First-principles data

Task: estimate the PBEsol result for a neutral Sc vacancy (next to 6 Ga and 1 Ge) in Sc4Ga3Ge in Pmm2 (32-atom cell, from the pure elements).
Answer: formation energy 3.25 eV

Task: estimate the HSE06 result for a neutral Pd-on-Pt antisite defect (site 2 of 4) in tetragonal AuPd2Pt9 in P4/mmm, No. 123 (relative to the pure elements, supercell of 24 atoms) (remark: doubtful: it includes the strain energy of another functional's geometry).
Answer: formation energy -0.05 eV

Q: What does PBEsol give for a neutral Ag-on-Sc antisite defect (next to 6 Ag, 4 Mg and 4 Sc) in triclinic Ag3Sc3Mg2 in P-1, No. 2 (relative to the pure elements, supercell of 32 atoms) (remark: doubtful: it relaxed to a cell whose proportions differ from the given one's by over 8%)?
A: The formation energy is 0.26 eV.

Q: What does HSE06 give for a neutral In-on-Sb antisite defect in tetragonal In4PAsSb2 in P-4m2, No. 115 (relative to the pure elements, supercell of 32 atoms) (remark: doubtful: it includes the strain energy of another functional's geometry)?
A: The formation energy is 1.75 eV.

Q: What does HSE06 give for a neutral vacancy on the Si sublattice (site 1 of 2) in rhombohedral Ti2WSi2C5 in R3m, No. 160 (relative to the pure elements, supercell of 40 atoms) (remark: doubtful: it includes the strain energy of another functional's geometry)?
A: The formation energy is 6.47 eV.

Task: estimate the MACE-MPA-0 (machine-learned potential) result for a neutral vacancy on the Pb sublattice (site 1 of 2) in rhombohedral Pb2ScNaO6 in R3, No. 146 (relative to the pure elements, supercell of 30 atoms).
Answer: formation energy 6.91 eV

Task: estimate the LDA result for a neutral vacancy on the P sublattice (site 2 of 4) in rhombohedral Al5GaP6 in R3, No. 146 (relative to the pure elements, supercell of 48 atoms) (remark: doubtful: it includes the strain energy of another functional's geometry).
Answer: formation energy 4.58 eV

Task: estimate the HSE06 result for a neutral native Cu interstitial in tetragonal GaCu2Hf2 in P4/mbm, No. 127 (relative to the pure elements, supercell of 30 atoms) (remark: doubtful: it includes the strain energy of another functional's geometry).
Answer: formation energy 0.95 eV

Task: estimate the HSE06 result for a neutral native Si interstitial in trigonal ordered Sn0.25Ge0.125Si0.625 in P3m1, No. 156 (relative to the pure elements, supercell of 64 atoms) (remark: doubtful: it includes the strain energy of another functional's geometry).
Answer: formation energy 2.97 eV

Q: What does SevenNet-l3i5 (machine-learned potential) give for a neutral P-on-Ru antisite defect in monoclinic RuCoP2 in P2_1/m, No. 11 (relative to the pure elements, supercell of 32 atoms) (remark: doubtful: it relaxed to a cell whose proportions differ from the given one's by over 8%)?
A: The formation energy is 1.77 eV.

Task: estimate the HSE06 result for a neutral vacancy on the Te sublattice in rhombohedral Pt2Te3 in R-3c, No. 167 (30-atom supercell, Te-rich conditions) (remark: doubtful: it includes the strain energy of another functional's geometry).
Answer: formation energy 1.57 eV

Q: What does HSE06 give for a neutral native P interstitial in cubic Ti4P3 in I-43d, No. 220 (28-atom supercell, P-rich conditions) (remark: doubtful: it includes the strain energy of another functional's geometry)?
A: The formation energy is 3.87 eV.

Task: estimate the r2SCAN result for a neutral vacancy on the Fe sublattice in orthorhombic Ir4FeRu in Pmmm, No. 47 (relative to the pure elements, supercell of 36 atoms).
Answer: formation energy 2.08 eV

Q: What does PET-OMat-S (machine-learned potential) give for a neutral Nb-on-Ta antisite defect in tetragonal Ru6NbTa2Ti3 in I4/mmm, No. 139 (relative to the pure elements, supercell of 24 atoms)?
A: The formation energy is 0.37 eV.

Task: estimate the SCAN result for a neutral native Sb interstitial in trigonal MoBaSbO6 in P312, No. 149 (relative to the pure elements, supercell of 27 atoms) (remark: doubtful: it includes the strain energy of another functional's geometry).
Answer: formation energy 4.74 eV

Task: estimate the PET-MAD-S 1.6 (machine-learned potential) result for a neutral Nb vacancy (site 1 of 6) in Nb6WC2N5 in P1 (28-atom cell, from the pure elements).
Answer: formation energy 3.58 eV

Q: What does r2SCAN give for a neutral Se-on-S antisite defect in monoclinic Pb7S2Se2Te3 in C2/m, No. 12 (relative to the pure elements, supercell of 42 atoms)?
A: The formation energy is -0.02 eV.

Task: estimate the SevenNet-0 (machine-learned potential) result for a neutral vacancy on the Ni sublattice (site 2 of 3) in monoclinic Ni3Co5Ir2 in Cm, No. 8 (relative to the pure elements, supercell of 30 atoms).
Answer: formation energy 1.29 eV

Task: estimate the r2SCAN+D3(BJ)-ATM+SOC result for a neutral Ti-on-Si antisite (site 1 of 2) in Ti2Nb8Ge3Si3 in P1 (32-atom cell, from the pure elements) (remark: doubtful: it includes the strain energy of another functional's geometry).
Answer: formation energy 2.54 eV

Task: estimate the PET-OMat-S (machine-learned potential) result for a neutral vacancy on the Mg sublattice (next to 1 Au, 6 Mg and 3 Rh) in triclinic AuRh2Mg8 in P-1, No. 2 (relative to the pure elements, supercell of 33 atoms).
Answer: formation energy 0.95 eV

Q: What does SevenNet-0 (machine-learned potential) give for a neutral O interstitial defect in trigonal AlCuPdY3Mg3 in P3, No. 143 (relative to the pure elements, supercell of 27 atoms)?
A: The formation energy is -4.11 eV.

Task: estimate the rVV10 result for a neutral Mo-on-Te antisite defect (site 1 of 3) in monoclinic ordered MoS1.25Te0.75 in Pm, No. 6 (relative to the pure elements, supercell of 24 atoms).
Answer: formation energy 4.08 eV

Task: estimate the r2SCAN+D3(BJ)-ATM result for a neutral Al-on-Au antisite defect in tetragonal AlAu2Zr3 in I4_1/amd, No. 141 (relative to the pure elements, supercell of 48 atoms).
Answer: formation energy -0.12 eV

Task: estimate the PBEsol result for a neutral vacancy on the Al sublattice (next to 6 Al and 6 Ti) in tetragonal Al2Ti in I4_1/amd, No. 141 (24-atom supercell, Ti-rich conditions).
Answer: formation energy 1.79 eV